Substitutional Hf on the Bi site in Ba$_{2}$ScBiO$_{6}$ [Fm$\bar{3}$m] (substituted fraction x = 1/4) was studied in MS1 (remark: doubtful), where its net spin moment of the cell equals 0.998 μB.
Substitutional Sn on the P site (site 5 of 5) in InGa$_{5}$P$_{5}$As [Cm] (substituted fraction x = 1/15) was studied in mTASK, where its calculated widest gap near the Fermi level equals 0.836 eV and its calculated gap between filled and empty levels equals 0.000 eV.
a (010)-oriented Ba$_{3}$SnCl$_{2}$ surface [Immm] (9.9 Å thin film) was studied in DFT (LDA), where its surface energy equals 0.50 J/m².
Within hybrid DFT (HSE06), a neutral vacant Ga site in MgGa$_{3}$ [Pm$\bar{3}$m] (supercell of 32 atoms, under gallium-rich conditions) (remark: doubtful: it includes the strain energy of another functional's geometry) is found to have a defect formation energy of 0.35 eV.
Within HISS, a (110) film of MoO2 (about 10 Å thick) is found to have a density of states within about 0.2 eV of the Fermi level of 0.327 states/eV per atom.
a (100)-oriented YPt$_{2}$In surface [P2$_{1}$/m] (10.5 Å thin film) was studied in DFT (PBEsol) (remark: doubtful), where its density of states within about 0.2 eV of the Fermi level equals 0.500 states/eV per atom.
Y$_{5}$PtAu$_{4}$ [P4/mmm] was studied in optB88-vdW, where its density of states within about 0.2 eV of the Fermi level equals 0.627 states/eV per atom.
A neutral Nb vacancy (site 1 of 3) in TaNb3C2 [Pmn21] (24-atom cell, from the pure elements) was studied in PET-OMat-S (machine-learned potential), where its defect formation energy equals 4.10 eV.
Within DFT (PBEsol), a neutral vacant Zr site (site 3 of 4) in Zr$_{4}$VC$_{2}$N$_{3}$ [Imm2] (supercell size: 30 atoms, reference: pure elements) is found to have a defect formation energy of 4.62 eV.
Substitutional Fe on the Mn site in KMnF$_{3}$ (potassium manganese fluoride) [I4/mcm] (substituted fraction x = 1/8) was studied in hybrid DFT (HSE06), where its calculated gap between filled and empty levels equals 3.796 eV, its net spin moment of the cell equals 1 μB and its largest spin moment on one atom equals 4.618 μB.
Within DFT (r2SCAN), a (010)-oriented CaAuBiSe$_{3}$ surface [P2$_{1}$/m] (8.1 Å thin film) is found to have an electron affinity of 3.76 eV.
Substitutional S on the C site in cubic zirconium carbide (substituted fraction x = 1/16) was studied in hybrid DFT (HSE06) (remark: doubtful), where its substitution energy equals -1.62 eV.